Calculated properties

- SiH3 adsorbed on Si-terminated PtSi(011) (axes b < a < c) precovered with 3.8 CH3 per nm², slab cell with a surface area of 1.58 nm²: r2SCAN+rVV10//rev-vdW-DF2 (remark: the same calculation in rev-vdW-DF2 missed its lab check on clean surfaces) formation energy (against SiH4(g) and H2(g)) -0.99 eV, change in adsorption energy from the clean surface (positive if weaker) 0.05 eV
- Ga3AlP4 [P-43m], Cu on Al's site, an ordered alloy: HSE (remark: this method missed its lab check on levels) zero phonon line (electron capture at charge -1) 1.28 eV, relaxation energy (electron capture at charge -1) 0.19 eV, mean phonon energy (electron capture at charge -1) 29 meV, lower bound on the Huang Rhys factor (electron capture at charge -1) 6.5, classical barrier to nonradiative capture (electron capture at charge -1) 1.53 eV, emission peak if radiative (electron capture at charge -1) 1.08 eV
- exchange reaction HfCl<sub>4</sub>(g) + GeH<sub>4</sub>(g) → HfHCl<sub>3</sub>(g) + GeH<sub>3</sub>Cl(g): transition-state theory with Eckart tunneling on r2SCAN-D4//ωB97X-D3(BJ) (remark: not checked against measurements) log10 of the rate constant in cm³ molecule⁻¹ s⁻¹ (100 °C, high-pressure limit) -33.4, log10 of the rate constant in cm³ molecule⁻¹ s⁻¹ (200 °C, high-pressure limit) -29.1, log10 of the rate constant in cm³ molecule⁻¹ s⁻¹ (300 °C, high-pressure limit) -26.3, log10 of the rate constant in cm³ molecule⁻¹ s⁻¹ (400 °C, high-pressure limit) -24.2
- bare hexagonal La<sub>2</sub>O<sub>3</sub>(0001), band of the Si-O stretch of O bonded to three La and Si (mixed with the rock of CH3 bonded to Si; skeletal bend at La bonded to six O; the lower in wavenumber of 2 such; one mode per cell) at the reacting site after the step SiMe3(NMe2) → SiMe3* + NMe2*, 1.2 nm² per periodic cell: r2SCAN+rVV10 (remark: not checked against measurements; the product may have lower forms) infrared intensity (per cell, field normal to the surface) 4.3 km/mol
- α-cristobalite SiO2(101) with 4.9 single silanols per nm², band of the O-H stretch of OH bonded to Si (one mode per cell) at the reacting site before the step Hf-O-H* + HfCl4 → Hf-O-HfCl3* + HCl (earlier: HfCl4 binds at O-H and loses Cl as HCl, then H2O replaces the grafted group's Cl with OH, releasing HCl (three times)), 1.6 nm² cell: rev-vdW-DF2 mean length of the stretching bonds 0.974 Å
- interstitial O near the interface of amorphous HfO2 on amorphous InGa3Zn2O8, 0.0 Å into the amorphous HfO2 from interface 2, bonded to 2 O at charge +2, bonded to 2 Hf + 1 In + 1 Zn at charge -2, Fermi level at the VBM of amorphous InGa3Zn2O8, against O2 molecules: HSE (remark: one site in one model; its depth differs with its charge; not checked against measurements) formation energy (charge +2) -0.80 eV, formation energy (charge +1) -0.41 eV
- HfZrO<sub>4</sub> [Pc], La<sub>Zr</sub> center, μ<sub>tot</sub>(q = +1) = 2 μB, μ<sub>tot</sub>(q = 0) = 1 μB: r²SCAN (remark: the same atoms are lower as another defect; one charge would lose its carrier to a band; the host also self-traps holes; from an extrapolated curve; such barriers missed their lab check, and real ones can be far lower) classical capture barrier from the configuration-coordinate curves (hole capture at charge 0) 0.22 eV, Marcus capture barrier (hole capture at charge 0) 0.22 eV
- diffusion of Mn along the boundary of a Σ7 (321)[-111] symmetric tilt bicrystal of fcc Cu: RPBE (remark: the same calculation in r2SCAN missed its lab check) migration barrier of the pair of substitutional Mn and a vacancy on Cu sites (along [-111]) 0.91 eV, migration barrier of the pair of substitutional Mn and a vacancy on Cu sites (along [1-45]) 0.91 eV, migration barrier of the Mn interstitial or interstitialcy (along [-111]) 1.00 eV, migration barrier of the Mn interstitial or interstitialcy (along [1-45]) 1.00 eV
- amorphous InGaO_x (In/Ga = 1/1), In atom (neighbours O at 2.03, 2.14, 2.17, 2.21 and 2.61 Å; H at 1.85 Å; nearest metal In at 3.20 Å; 1.85 Å from the defect) at an O vacancy holding two H (charge 0; as two H on metals; the missing O was bonded to 3 Ga; nearest metals Ga at 1.6 Å, Ga at 2.1 Å, Ga at 2.4 Å, In at 3.3 Å and Ga at 3.4 Å): r²SCAN (remark: such values missed their lab check, which had only other elements; a learned potential made the glass; includes a lasting rearrangement of the glass) quadrupole coupling C_Q of ¹¹⁵In -267 MHz, field-gradient asymmetry η 0.46
- the aqueous cleavage of the Si-O bond of Si(CH3)(OH)2-OSiH3 (a cluster model of a low-k organosilicate) by H3PO4, no further explicit waters, etchant at 1 mol/L, direct path with no adduct: LC-ωPBE-D3(BJ)/SMD//B3LYP-D4 (remark: this method missed its lab check) Gibbs energy of the reactant complex relative to the separated reactants (25 °C) 7.4 kJ/mol, Gibbs energy of the transition state relative to the separated reactants (Si-O forms, Si-O breaks and H transfer, 25 °C) 96.5 kJ/mol, Gibbs energy of the product complex relative to the separated reactants (25 °C) 16.3 kJ/mol
- F interstitial in amorphous In-Ga-Zn-O (In:Ga:Zn = 4:1:1), site-averaged: HISS (remark: a learned potential made the glass; not checked against measurements; a lower hop is often missed; one hop doesn't show how mobile it is) lowest single-hop barrier (charge -1, F moves to another place) 1.02 eV
- amorphous In-Zn oxide (In:Zn = 1:2), O atom (bonded to 4 Zn; 3.92 Å from the defect) at interstitial H (charge +1; as a hydroxyl; nearest metals Zn at 2.3 Å, Zn at 2.5 Å, Zn at 2.5 Å, In at 2.6 Å and Zn at 2.7 Å): LAK on r2SCAN geometries (remark: such values missed their lab check; a learned potential made the glass) quadrupole coupling C_Q of ¹⁷O 1.18 MHz